t-Hf0.5Zr0.5O2 (001) slab in vacuum (P42/nmc, 6 cation layers), indices defined for lattice constants 3.6, 3.6, 5.2 Å, hafnium and zirconium occupying alternate planes, double-sided adsorption with 2 HCl per side in a 26 Å² cell / LDA on r2SCAN+rVV10 geometries (remark: not checked against measurements; the bare film is only metastable) / energy change from the bare film (per HCl taken up, negative if favorable): -1.752 eV
isolated slab with 4 metal-atom layers built from bulk ferroelectric Pca21 HfO2 in the (101) orientation, [001] polar axis, 1×2 in-plane supercell, 1 extra O²⁻ on the positive surface and 1 missing from the negative surface per 73 Å² / one-shot HSE06 on r2SCAN+rVV10 orbitals and geometries (remark: not checked against measurements; the bare film is only metastable; it may have no barrier to the lower form; only metastable) / energy change from the bare film (per pair of charges put on the faces, negative if favorable): -0.615 eV / change in ionisation energy from the bare film (from the bulk band edge, mean of both faces): 0.54 eV
isolated slab with 8 metal-atom layers built from bulk ferroelectric Pca21 ZrO2 in the (011) orientation, polar axis: c, cell: 1x2 (76 Å²), adsorbates: OH⁻ (positive face) and H⁺ (negative face), pairs per cell: 1 / LDA on r2SCAN+rVV10 geometries (remark: not checked against measurements; includes the effect of the field from its faces' net charge; the bare film is only metastable) / energy change from the bare film (per pair of charges put on the faces, taking up H2O, negative if favorable): -3.124 eV